PBE+D3(BJ) run on MoReSn₂S₈ in P3m1, trigonal, neutral tin vacancy (V_Sn) (site 1 of 2), 36 atoms/cell finished: average outward displacement of the defect's nearest neighbors = -0.171 Å, largest displacement magnitude among host-lattice atoms = 0.283 Å
DFT (r2SCAN) run on InGa5As5Sb in P3m1, neutral As-on-Ga antisite (site 5 of 5), 36-atom cell finished: average outward displacement of the defect's nearest neighbors = 0.141 Å, largest displacement magnitude among host-lattice atoms = 0.159 Å
DFT-PBE run on Sn4S5Se2Te in Cm, neutral S vacancy (site 4 of 4), 24-atom cell finished: average outward displacement of the defect's nearest neighbors = 0.106 Å, largest displacement magnitude among host-lattice atoms = 0.562 Å
DFT (r2SCAN) run on cubic RbCdF3 in Pm-3m, neutral Cd vacancy, 40-atom cell finished: average outward displacement of the defect's nearest neighbors = 0.125 Å, largest displacement magnitude among host-lattice atoms = 0.256 Å